{"formula": "Ba2Ag2ZnO2Se2", "sg": "Cmce", "xc": "r²SCAN shifted to the HSE06 gap", "calculated onset above band gap [eV]": 0.05, "onset of direct absorption at 10 per μm [eV]": 3.36, "direct absorption at 589 nm [per μm]": 1.3, "efficiency of an ideal solar cell 0.5 μm thick by direct absorption [%]": 19.8}
{"formula": "HfNiRuGa", "sg": "F-43m", "xc": "r2SCAN meta-GGA", "mean Bader charge (Hf) [e]": 1.58, "mean Bader charge (Ni) [e]": -0.53, "mean Bader charge (Ru) [e]": -1.20, "mean Bader charge (Ga) [e]": 0.15}
{"formula": "La1 Rh1 Ti1", "sg": "P4/nmm", "xc": "r2SCAN meta-GGA", "unscreened plasma energy of free electrons [eV]": 4.36, "least unscreened plasma energy over polarisations [eV]": 4.11, "lowest plasmon [eV]": 11.36, "sunlight absorbed by an opaque piece [%]": 44, "daylight through a 10 nm film [%]": 21, "width of hyperbolic range [eV]": 0.00}
{"formula": "Cd2 In2 Li2 Pt1 Rh1", "sg": "P-4m2", "xc": "r2SCAN meta-GGA", "plasma frequency [eV]": 6.77, "rms Fermi velocity [×10⁵ m/s]": 9.43, "resistivity times mean free path [×10⁻¹⁶ Ω m²]": 10.5, "lowest plasma frequency [eV]": 6.55, "highest plasma frequency [eV]": 6.88, "resistivity times mean free path along best axis [×10⁻¹⁶ Ω m²]": 10.1}
{"formula": "Al5 Ba1 Sn1 Sr4", "sg": "P-6m2", "xc": "r2SCAN meta-GGA", "mean Bader charge (Ba) [e]": 1.03, "mean Bader charge (Sr) [e]": 1.25, "mean Bader charge (Al) [e]": -0.76, "mean Bader charge (Sn) [e]": -2.21}
{"formula": "F6 Fe1 K1 Pd1", "sg": "P312", "xc": "r²SCAN+U", "site moments (Fe) [μB]": 4.09, "site moments (Pd) [μB]": -1.42}
{"formula": "As1 Si1", "sg": "Cmc21", "xc": "r²SCAN + SOC", "valence spin splitting [meV]": 0.00, "conduction spin splitting [meV]": 2}
{"formula": "MgPd2Pt4", "sg": "C2/m", "xc": "r2SCAN meta-GGA", "elastic constant (C11) [GPa]": 306, "elastic constant (C12) [GPa]": 182, "elastic constant (C13) [GPa]": 137, "elastic constant (C22) [GPa]": 271, "elastic constant (C23) [GPa]": 164, "elastic constant (C33) [GPa]": 305}
{"formula": "Cr1 Mo2 Ti1", "sg": "F-43m", "xc": "r2SCAN meta-GGA", "interband ε2 (0.5 eV)": 87, "interband ε2 (0.75 eV)": 57, "interband ε2 (1 eV)": 47, "interband ε2 (1.25 eV)": 37, "interband ε2 (1.5 eV)": 33, "interband ε2 (2 eV)": 31}
{"formula": "As1 V1 Zr1", "sg": "I4/mmm", "xc": "r2SCAN meta-GGA", "mean Bader charge (Zr) [e]": 1.32, "mean Bader charge (V) [e]": 0.51, "mean Bader charge (As) [e]": -1.83}
{"formula": "Co5Ni", "sg": "Amm2", "xc": "r2SCAN meta-GGA", "log moment slope with log volume": 0.59, "hydrostatic bulk modulus [GPa]": 224}
{"formula": "Bi2 Hf3 Mn1 Zr3", "sg": "P-62m", "xc": "r2SCAN meta-GGA", "plasma frequency [eV]": 2.03, "rms Fermi velocity [×10⁵ m/s]": 2.82, "resistivity times mean free path [×10⁻¹⁶ Ω m²]": 35.5, "lowest plasma frequency [eV]": 0.94, "highest plasma frequency [eV]": 3.26, "resistivity times mean free path along best axis [×10⁻¹⁶ Ω m²]": 14.1}
{"formula": "C14H14IN3O2", "sg": "P-1", "xc": "r²SCAN+rVV10", "distance to the next valence band [eV]": 0.23}
{"formula": "As1 Ge3 Ir4 La2", "sg": "P-4m2", "xc": "r2SCAN meta-GGA", "plasma frequency [eV]": 3.36, "rms Fermi velocity [×10⁵ m/s]": 4.70, "resistivity times mean free path [×10⁻¹⁶ Ω m²]": 21.3, "lowest plasma frequency [eV]": 1.50, "highest plasma frequency [eV]": 3.97, "resistivity times mean free path along best axis [×10⁻¹⁶ Ω m²]": 15.2}
{"formula": "Ba3Pd3In", "sg": "Cmcm", "xc": "r2SCAN meta-GGA", "mean Bader basin volume (Ba) [Å³]": 29.5, "mean Bader basin volume (Pd) [Å³]": 29.2, "mean Bader basin volume (In) [Å³]": 29.4}
{"formula": "Si2 Y3 Zn9", "sg": "Immm", "xc": "r2SCAN meta-GGA", "field gradient Vzz (Si) [×10²¹ V/m²]": 2.94, "field gradient's asymmetry (Si)": 0.14}
{"formula": "CaScMg6", "sg": "P-6m2", "xc": "r2SCAN meta-GGA", "interband ε2 (0.5 eV)": 90, "interband ε2 (0.75 eV)": 56, "interband ε2 (1 eV)": 37, "interband ε2 (1.25 eV)": 24, "interband ε2 (1.5 eV)": 20, "interband ε2 (2 eV)": 12}
{"formula": "Tutton's salt Tl2Fe(SO4)2·6H2O", "xc": "r²SCAN+U", "distance to the next valence band of its spin [eV]": 0.00, "distance to the valence top of the other spin [eV]": 1.41}
{"formula": "Au1 Cs3 K2 Sb2", "sg": "R-3m", "xc": "r²SCAN+rVV10", "volume [Å³/atom]": 40.0}
{"formula": "Ir2 Pd1 Sc3 Sn3", "sg": "P-62m", "xc": "r2SCAN meta-GGA", "field gradient Vzz (Sc) [×10²¹ V/m²]": 3.07, "field gradient's asymmetry (Sc)": 0.62, "quadrupole coupling size (Sc) [MHz]": 16.4, "highest NQR line (Sc) [MHz]": 3.36, "field gradient Vzz (Pd) [×10²¹ V/m²]": 8.11, "field gradient's asymmetry (Pd)": 0.00}
{"formula": "Au5 In4 Ni1", "sg": "C2/m", "xc": "r2SCAN meta-GGA", "electrons per atom (filled shells, In 5p)": 2.0, "band centre from the Fermi level (filled shells, In 5p) [eV]": -3.65}
{"formula": "Cl5 Cu1 Mg1 Na2", "sg": "Cmc21", "xc": "r²SCAN shifted to the HSE06 gap", "onset of direct absorption at 1 per μm [eV]": 4.47, "calculated onset above band gap [eV]": 0.65, "onset of direct absorption at 10 per μm [eV]": 6.30, "direct absorption at 589 nm [per μm]": 0.00, "efficiency of an ideal solar cell 0.5 μm thick by direct absorption [%]": 0.0}
{"formula": "LaCu3Rh4O12", "sg": "Im-3", "xc": "r²SCAN+U", "volume [Å³/atom]": 10.5}
{"formula": "Al2 Ta1 V1", "sg": "I4/mmm", "xc": "r2SCAN meta-GGA", "mean Bader basin volume (Ta) [Å³]": 21.5, "mean Bader basin volume (V) [Å³]": 12.7, "mean Bader basin volume (Al) [Å³]": 13.6}